Simulation summary

Rb4HgP2 [R-3m] by PET-OMAD-S (machine-learned potential) -> bulk modulus B0 16 GPa
Ta [Im-3m] by SevenNet-0 (machine-learned potential) -> bulk modulus B0 198 GPa; vs experiment: bulk modulus 196 GPa (bcc)
K2WCl6 (dipotassium hexachlorotungstate) [Fm-3m] by SevenNet-l3i5 (machine-learned potential) -> bulk modulus B0 11 GPa
Ga2Al3As3Sb2 [R3m] by MACE-MPA-0 (machine-learned potential) -> bulk modulus B0 61 GPa
SnSi3 [P-4m2] by GFN1-xTB (tight binding) -> bulk modulus B0 80 GPa
Cu12Sn3Sb [Pmm2] by PET-OMat-S (machine-learned potential) -> bulk modulus B0 100 GPa
rock-salt aluminium arsenide [Fm-3m] by GGA-PBEsol -> bulk modulus B0 90 GPa; vs experiment: AlAs (F-43m): bulk modulus 75.3 GPa
LuScAl2O6 [P4/mmm] by SevenNet-0 (machine-learned potential) -> bulk modulus B0 220 GPa